DFT results

formula	system	method	remark	harmonic frequency ω [cm-1]
a-SiO2 (4.1 OH/nm²)	band of the O-H stretch of weakly hydrogen-bonded OH bonded to Hf and Si (one mode per cell) at the reacting site after the step (O)2HfCl2* + H2O → (O)2HfCl(OH)* + HCl (earlier: HfCl4 binds at O-H and loses Cl as HCl, then the grafted group loses Cl as HCl to another O-H), computational cell 1.5 nm² in area	rev-vdW-DF2	such values missed their lab check in r2SCAN+rVV10; one small patch, and a learned potential made the glass; the product may have lower forms	3505